Compound	System	Functional	Remark	Isotropic ⁷³Ge hyperfine coupling a [MHz]	Axial ⁷³Ge hyperfine coupling b (A∥ = a + 2b) [MHz]
diamond-cubic Ge	P–vacancy pair (V_Ge–P_Ge), at the measured lattice, charge -2, spin 1/2, about Cs symmetry, nucleus: Ge with 3 Ge at 2.48 to 2.53 Å, with the most spin, mean of 2 alike	r²SCAN on HSE06 geometries	probably depends on the cell's size; sensitive to the k-mesh; the isotropic part lacks core polarization	-165	-6.05
zincblende GeSi	Ag-for-Si substitution (Ag_Si), an ordered alloy, charge -1, spin 1, about C3v symmetry, nucleus: Ge with 4 Si at 2.39 to 2.40 Å, 6.12 Å from the atom with the most spin, mean of 3 alike	PBEsol on HSE06 geometries	the ground state is unsure; the isotropic part lacks core polarization	-3.29	-0.61